Calculated properties

1. tetragonal RuCaPF [P4/nmm, No. 129]: DFT (r2SCAN) lightness (L*) 71, CIELAB red-green coordinate a* -3, CIELAB b* 4, C*_ab 5
2. cubic Ta6AlGe (tantalum aluminum germanide) [Pm-3, No. 200]: DFT (r2SCAN) lightness (L*) 80, CIELAB red-green coordinate a* -3, CIELAB b* 2, C*_ab 3
3. orthorhombic Nb4Al intermetallic [Fmmm, No. 69]: DFT (r2SCAN) lightness (L*) 82, CIELAB red-green coordinate a* 0.00, CIELAB b* 5, C*_ab 5
4. monoclinic Ca2Pt2InGe3 (calcium platinum indium germanide) [Cm, No. 8]: DFT (r2SCAN) lightness (L*) 74, CIELAB red-green coordinate a* -2, CIELAB b* 0.00, C*_ab 2
5. rhombohedral Sc4RhZnGa2 intermetallic [R-3m, No. 166]: DFT (r2SCAN) lightness (L*) 73, CIELAB red-green coordinate a* -1, CIELAB b* 3, C*_ab 3
6. orthorhombic Ca3Mg2 intermetallic [Fdd2, No. 43]: DFT (r2SCAN) lightness (L*) 91, CIELAB red-green coordinate a* -1, CIELAB b* 8, C*_ab 8
7. tetragonal MgZr2Ge2 (magnesium zirconium germanide) [P4/mbm, No. 127]: DFT (r2SCAN) lightness (L*) 75, CIELAB red-green coordinate a* 0.00, CIELAB b* 1, C*_ab 1
8. orthorhombic YIn5 intermetallic [Cmmm, No. 65]: DFT (r2SCAN) lightness (L*) 90, CIELAB red-green coordinate a* 0.00, CIELAB b* 0.00, C*_ab 0.00
9. monoclinic Pt4Ag3 intermetallic [Cm, No. 8]: DFT (r2SCAN) lightness (L*) 85, CIELAB red-green coordinate a* 0.00, CIELAB b* 4, C*_ab 4
10. Zr2Ni2In [P42/mnm]: DFT (r2SCAN) lightness (L*) 79, CIELAB red-green coordinate a* 0.00, CIELAB b* 3, C*_ab 3
11. Y4GaPTe2 [P2/m]: r2SCAN+rVV10 lightness (L*) 62, CIELAB red-green coordinate a* 1, CIELAB b* -2, C*_ab 2
12. Ir2InGa [P4/mmm]: DFT (r2SCAN) lightness (L*) 72, CIELAB red-green coordinate a* 1, CIELAB b* 3, C*_ab 3
13. orthorhombic Pd3Au2Ga intermetallic [Cmmm, No. 65]: DFT (r2SCAN) lightness (L*) 81, CIELAB red-green coordinate a* -1, CIELAB b* 4, C*_ab 4
14. tetragonal Zr2Ni2Ge (zirconium nickel germanide) [P4/mbm, No. 127]: DFT (r2SCAN) lightness (L*) 79, CIELAB red-green coordinate a* -1, CIELAB b* 0.00, C*_ab 1
15. monoclinic Tl2Cs2Te2Se [C2/m, No. 12]: r2SCAN+rVV10 lightness (L*) 64, CIELAB red-green coordinate a* 16, CIELAB b* 19, C*_ab 25
16. tetragonal Nb4VW5 intermetallic [P4/mmm, No. 123]: DFT (r2SCAN) lightness (L*) 79, CIELAB red-green coordinate a* 1, CIELAB b* 1, C*_ab 1